With PET-OMat-S (machine-learned potential), we obtain for CoNi7Si2Ge2 [Pm, monoclinic] ((010) biaxial strain, ε = -1%) a strain energy of 1.674 meV per atom and a half-trace of the in-plane stress tensor (compression negative) of -2.394 GPa.

Calculations on niobium diphosphide (NbP2) [C2/m, monoclinic] ((001) biaxial strain, ε = +3%) with N12 yield a strain energy of 26.49 meV per atom and a half-trace of the in-plane stress tensor (compression negative) of 8.894 GPa.

With rigid-ion Morse (force field), we obtain for CaGe4O9 [C2] (+0.5% biaxial strain in the (010) plane) a strain energy of 0.444 meV per atom and a half-trace of the in-plane stress tensor (compression negative) of 1.143 GPa.

Calculations on CsRbLi2Br4 [Imm2, orthorhombic] (strained +2.4% in shear between [100] and [010]) with r2SCAN meta-GGA yield a strain energy of 0.325 meV per atom and a shearing stress of 0.134 GPa.

Calculations on 3C-aluminium nitride (strained +4.5% in shear between [110] and [001]) with PET-MAD-S 1.6 (machine-learned potential) yield a strain energy of 12.87 meV per atom and a shearing stress of 8.720 GPa.

Calculations on tetragonal LaVO4 [I41/amd] (+2% uniaxial strain along [100], other dimensions held) with r2SCAN meta-GGA yield a strain energy of 3.194 meV per atom and an applied uniaxial stress (σ > 0 for tension) of 3.562 GPa.

Calculations on BaCu2O2 [I41/amd] (+2% biaxial strain in the (001) plane) with CHGNet 0.3.0 (machine-learned potential) yield a strain energy of 3.320 meV per atom and a half-trace of the in-plane stress tensor (compression negative) of 1.497 GPa.

Calculations on a two-dimensional crystal of tantalum disulphide (TaS2) (uniaxial ΔL/L0 = -1.2% along the in-plane direction orthogonal to a shortest lattice vector) with MACE-MPA-0 (machine-learned potential) yield a strain energy of 1.143 meV per atom and a σ2D (uniaxial, tensile positive) of -0.940 N/m.